Simulation summary

According to HSE06 ΔSCF on r²SCAN+rVV10 geometries, a surface Ge atom (bonded to 3 Ge, and to W of the adsorbate; 0.5 Å below the adsorbate-free surface's top heavy atom) beside intact adsorbed WF6 on clean Ge(100)-p(2×2) with buckled dimers (coverage 0.78 per nm²) (remark: its lab check passed, but had no case like this; partly dissociated, with a bond stretched by over 18%; a 3p hole stands in for the 3d one) has a BE(Ge 3d5/2) relative to E_vac of the surface prior to adsorption (single-line experimental calibration) of 33.68 eV and an EB(Ge 3d5/2) − EB(substrate Ge 3d5/2) of -0.14 eV.